With HSE06, we obtain for orthorhombic KZnH3 in P212121 a computed smallest direct gap of 5.39 eV. Calculations on monoclinic LiCuSiS3 in Cc with HSE06 yield a computed smallest direct gap of 3.10 eV. Calculations on monoclinic Li2Zr7N10 in C2/m with r2SCAN yield a computed smallest direct gap of 0.66 eV. With HSE06, we obtain for kesterite Cu2BeSnSe4 a computed smallest direct gap of 1.23 eV and a computed band gap with SOC of 1.14 eV.